| Formula | Symmetry | System | Method | Remark | Result |
|---|---|---|---|---|---|
| Pca2₁ ZrO2 with 3.12% Sr on cation sites, compensated by vacancies on 1.56% of O sites | - | zero external stress, one Zr31SrO63 SQS supercell, one domain, index 1 for the long axis and 3 for the polar axis, pointing along P relative to fluorite | HSE06 | not checked against measurements | piezoelectric constant d33 -1.4 pm/V; piezoelectric constant d31 -3.9 pm/V; piezoelectric constant d32 -3.1 pm/V; piezoelectric constant d15 -4.4 pm/V; piezoelectric constant d24 6.6 pm/V; piezoelectric constant d33,f of a clamped film (along c) -3.45 pm/V |
| MFM capacitor of P4mm-phase BaTiO3 (001) with its O-terminated RuO2(110) top and bottom electrodes shorted | - | 11 cation planes thick, ending in TiO2, rutile RuO2 strained to fit the film, abrupt single-domain model | PBEsol on r²SCAN+rVV10 geometries | the same calculation in HSE06 missed its lab check; sensitive to spin | electron barrier (interface that the polarization points away from) 0.76 eV; electron barrier (interface that the polarization points toward) 0.72 eV; hole barrier (interface that the polarization points away from) 1.02 eV; hole barrier (interface that the polarization points toward) 1.06 eV |
| α-cristobalite SiO2(101) slab with single (Q3) silanols at a coverage of 4.9 nm⁻² | - | Ru atom (in a molecule with no bond to the surface; bonded to 10 C) of intact adsorbed (2,4-dimethylpentadienyl)(ethylcyclopentadienyl)ruthenium, areal coverage of 0.61 per square nanometer | r²SCAN+rVV10 | - | shortest bond length Ru-C 2.15 Å; longest bond length Ru-C 2.27 Å; height above the adsorbate-free surface's top heavy atom 2.5 Å |
| amorphous indium gallium zinc oxide with an atomic ratio of In:Ga:Zn = 4:2:3 | - | Zn atom (bonded to 5 O; 3.45 Å from the defect) at an O vacancy holding one H (charge -1; as H on metal; the missing O was bonded to 2 In and 1 Ga; nearest metals Ga at 1.7 Å, In at 2.1 Å, Zn at 2.7 Å, In at 3.4 Å and Zn at 3.5 Å) | r²SCAN | such values missed their lab check; a learned potential made the glass; it may ionize in a larger cell; metals trap two of the electrons, and in HSE06 such forms are almost never as stable as charge +1; includes a lasting rearrangement of the glass; the sign means little, as η is near 1 | quadrupole coupling C_Q of ⁶⁷Zn 17.5 MHz; field-gradient asymmetry η 0.99 |
| clean NiAl(110) | - | Si atom (bonded to 2 N and 2 C) of intact adsorbed SiMe2(NMe2)2, areal coverage of 1.08 per square nanometer | r²SCAN on r²SCAN+rVV10 geometries | - | Bader charge of Si (ground state) 2.90 e |
| ZnCl2 adsorbed on Rh(111) precovered with 11.9 Zn per nm² | - | 1.01 nm² cell | r²SCAN+rVV10//rev-vdW-DF2 | the same calculation in rev-vdW-DF2 missed its lab check on clean surfaces; the surface itself rearranges; an adsorbed state may be short-lived; the slab's lower magnetic state isn't used | adsorption energy (negative if bound) -3.40 eV |
| Ru(0001) (clean surface) | - | tetrakis(dimethylamido)hafnium adsorbed on a full inhibitor layer of bis(dimethylamino)dimethylsilane (bound by SiMe2(NMe2)2 → SiC6H17N2* + ½ H2; 1.9 per nm²), less one molecule per cell,, supercell area of 1.57 nm² | transition-state theory on r²SCAN+rVV10 | not checked against measurements; with estimated vibrations | Arrhenius activation energy of molecular desorption (250 °C) 1.08 eV; log10 of the prefactor of molecular desorption in s⁻¹ (250 °C) 19.1; log10 of the rate constant of molecular desorption in s⁻¹ (150 °C) 6.2; log10 of the rate constant of molecular desorption in s⁻¹ (250 °C) 8.7; log10 of the rate constant of molecular desorption in s⁻¹ (350 °C) 10.3 |
| TiSi2 | Fddd | F diffusing interstitially | r²SCAN | not checked against measurements | migration barrier for diffusion in three dimensions (without zero-point energy) 0.57 eV; migration barrier for diffusion in three dimensions (with zero-point energy) 0.57 eV |
| HfO2:Gd (6.25 cat%) in the monoclinic P21/c phase with compensating V_O on 1.56% of sites | - | zero stress, one Hf30Gd2O63 special quasirandom structure (SQS) | LDA | not checked against measurements | shortest edge of the pseudocubic cell 5.090 Å; middle edge of the pseudocubic cell 5.151 Å; longest edge of the pseudocubic cell 5.248 Å |
| electron-induced dipolar dissociation of gaseous InF(NH2) into InF⁺ and NH2⁻ | - | - | ωB97M-V//ωB97X-D3(BJ) | not checked against measurements | thermochemical threshold energy at 0 K 10.15 eV |
| Re | P63/mmc | slip by 1/3[-12-10] on (10-10), εzz = −3% (z ∥ plane normal), enthalpy at the corresponding fixed σzz | LDA on r²SCAN geometries | not checked against measurements | unstable stacking fault energy (relaxed only along the normal) 1469 mJ/m² |
| m-Ni4B3 | - | at the r2SCAN equilibrium geometry, lattice constants ordered b < a < c | r²SCAN + Boltzmann transport with a constant relaxation time | this method missed its lab check on Hall coefficients for a constant mean free path; a component's sign depends on the scattering that is assumed | ordinary weak-field Hall coefficient at 295 K (negative if electron-like) (averaged over directions) 0.664 ×10⁻¹⁰ m³/C |